## beta-lead phosphate
r2SCAN+rVV10 results
elastic constant (C11): 105 GPa
elastic constant (C12): 96.3 GPa
elastic constant (C13): 49.9 GPa
elastic constant (C33): 150 GPa
elastic constant (C44): 27.3 GPa
elastic constant (C14): 5.7 GPa

## TiNb(PO4)3 (niobium titanium phosphate) (R3c)
r²SCAN results
elastic constant (C11): 235 GPa
elastic constant (C12): 113 GPa
elastic constant (C13): 80.0 GPa
elastic constant (C33): 74.4 GPa
elastic constant (C44): 53.6 GPa
elastic constant (C14): -11.0 GPa

## MoTe2 (molybdenum ditelluride) (P63mc)
r2SCAN+rVV10 results
elastic constant (C11): 126 GPa
elastic constant (C12): 34.5 GPa
elastic constant (C13): 13.8 GPa
elastic constant (C33): 35.1 GPa
elastic constant (C44): 8.4 GPa

## Ba2SrPt7B2 (R-3m)
r²SCAN results
elastic constant (C11): 225 GPa
elastic constant (C12): 91.1 GPa
elastic constant (C13): 82.1 GPa
elastic constant (C33): 193 GPa
elastic constant (C44): 39.4 GPa
elastic constant (C14): 5.7 GPa

## CaSn3Te4 (Cmmm)
r2SCAN+rVV10 results
elastic constant (C44): 14.7 GPa
elastic constant (C55): 58.4 GPa
elastic constant (C66): 15.0 GPa

## Cu6Au5In (Cmmm)
r²SCAN results
elastic constant (C44): 62.9 GPa
elastic constant (C55): 62.8 GPa
elastic constant (C66): 27.3 GPa

## La8Mg2Y (C2/m)
r²SCAN results
elastic constant (C44): 18.2 GPa
elastic constant (C55): 8.6 GPa
elastic constant (C66): 21.1 GPa
elastic constant (C15): -6.4 GPa
elastic constant (C25): 9.8 GPa
elastic constant (C35): -0.9 GPa

## AsSc4SeTe2 (P2/m)
r²SCAN results
elastic constant (C11): 135 GPa
elastic constant (C12): 40.9 GPa
elastic constant (C13): 51.3 GPa
elastic constant (C22): 137 GPa
elastic constant (C23): 52.3 GPa
elastic constant (C33): 128 GPa

## Au2O4Sc (C2/c)
r²SCAN results
elastic constant (C44): 23.5 GPa
elastic constant (C55): 64.9 GPa
elastic constant (C66): 62.9 GPa
elastic constant (C15): -30.1 GPa
elastic constant (C25): 3.1 GPa
elastic constant (C35): 3.3 GPa

## ordered HfSe1.5S0.5 (P-3m1)
r2SCAN+rVV10 results
elastic constant (C11): 132 GPa
elastic constant (C12): 25.6 GPa
elastic constant (C13): 8.3 GPa
elastic constant (C33): 36.2 GPa
elastic constant (C44): 10.5 GPa
elastic constant (C14): -3.1 GPa

## SrVO3 (P21/m)
r2SCAN+U results
elastic constant (C44): 36.1 GPa
elastic constant (C55): 29.7 GPa
elastic constant (C66): 76.1 GPa
elastic constant (C15): 11.4 GPa
elastic constant (C25): 0.0 GPa
elastic constant (C35): 23.9 GPa

## C3Cr2Nb2 (C2/m)
r²SCAN results
elastic constant (C11): 436 GPa
elastic constant (C12): 161 GPa
elastic constant (C13): 128 GPa
elastic constant (C22): 457 GPa
elastic constant (C23): 91.8 GPa
elastic constant (C33): 413 GPa

## SrCa3Ti4O12 (Pm)
r²SCAN results
elastic constant (C46): 0.7 GPa

## Ag2GaSnTe4 (Fmm2)
r2SCAN+rVV10 results
elastic constant (C44): 15.8 GPa
elastic constant (C55): 16.2 GPa
elastic constant (C66): 8.5 GPa

## LiSr3MoO6 (C2/c)
r2SCAN+U results
elastic constant (C46): -2.4 GPa

## MgMn3O8Zn2 (P1)
r2SCAN+U results
elastic constant (C11): 290 GPa
elastic constant (C12): 103 GPa
elastic constant (C13): 100 GPa
elastic constant (C22): 277 GPa
elastic constant (C23): 114 GPa
elastic constant (C33): 209 GPa